Calculated properties

## the aqueous cleavage of the Si-N bond of Si(OH)F2-NHSiH3 (a cluster model of silicon nitride) by F⁻ with NH4⁺, 3 further explicit waters, etchant at 1 mol/L, its parts already together, associative path
ωB97M-V/C-PCM//B3LYP-D4 results
remark: this method missed its lab check
Gibbs energy change ΔG for forming the prereaction complex from the separated reactants at 25 °C: 11.4 kJ mol⁻¹
activation free energy from the separated reactants to the first transition state (Si–F bond formation) at 25 °C: 23.2 kJ mol⁻¹
relative Gibbs energy of intermediate 1 (adduct, 25 °C, separated reactants = 0): -14.0 kJ mol⁻¹
G(TS2, 2 H transfers) − G(separated reactants) at 25 °C: 30.8 kJ mol⁻¹
Gibbs free energy of the second intermediate (adduct) relative to the separated reactants at 25 °C: 10.0 kJ mol⁻¹
relative Gibbs energy of intermediate 3 (adduct, 25 °C, separated reactants = 0): 19.0 kJ mol⁻¹

## the aqueous cleavage of the Si-F bond of Si(OH)3-F by water, 4 further explicit waters, in pure water, associative path
DLPNO-CCSD(T)/CBS//B3LYP-D4 plus ωB97M-V/SMD solvation results
remark: this method missed its lab check
Gibbs energy change ΔG for forming the prereaction complex from the separated reactants at 25 °C: 12.3 kJ mol⁻¹
activation free energy from the separated reactants to the first transition state (Si–O bond formation) at 25 °C: 44.6 kJ mol⁻¹
relative Gibbs energy of intermediate 1 (adduct, 25 °C, separated reactants = 0): 36.1 kJ mol⁻¹
Gibbs free energy of the second intermediate (adduct) relative to the separated reactants at 25 °C: 57.9 kJ mol⁻¹
ΔG(separated reactants → Si-F cleavage TS3) at 25 °C: 88.7 kJ mol⁻¹
ΔG_PC relative to isolated reactants (T = 25 °C): 37.8 kJ mol⁻¹

## the aqueous cleavage of the Si-Br bond of Si(SiH3)3-Br (a cluster model of silicon after a halogen's etch) by acid hydrolysis with H3O⁺, no further explicit waters, etchant at 1 mol/L, direct path with no adduct
r2SCAN-D4/SMD//B3LYP-D4 results
remark: this method missed its lab check; with so few waters the separated reactants lie too high, so the etchant seems too reactive
Gibbs energy change ΔG for forming the prereaction complex from the separated reactants at 25 °C: 30.4 kJ mol⁻¹
relative free energy of the TS (Si-O formation, Si-Br cleavage and H transfer, separated reactants = 0, 25 °C): 195.5 kJ mol⁻¹
ΔG_PC relative to isolated reactants (T = 25 °C): 79.9 kJ mol⁻¹

## Si-Ge bond-breaking step in wet etching of SiGe (modeled by the Si(GeH₃)(OH)₂-GeH₃ cluster) by liquid water, 2 additional explicit water molecules, pure water, associative mechanism
r2SCAN-D4/SMD//B3LYP-D4 results
remark: this method missed its lab check
Gibbs energy change ΔG for forming the prereaction complex from the separated reactants at 25 °C: 3.1 kJ mol⁻¹
activation free energy from the separated reactants to the first transition state (Si–O bond formation) at 25 °C: 51.5 kJ mol⁻¹
relative Gibbs energy of intermediate 1 (adduct, 25 °C, separated reactants = 0): 46.5 kJ mol⁻¹
ΔG of TS2 vs. separated reactants (Si–Ge cleavage, 25 °C): 65.9 kJ mol⁻¹
Gibbs free energy of the second intermediate (bond cleaved, new group on the central atom) relative to the separated reactants at 25 °C: 58.1 kJ mol⁻¹
ΔG(TS3, H transfer) vs. separated reactants at 25 °C: 57.7 kJ mol⁻¹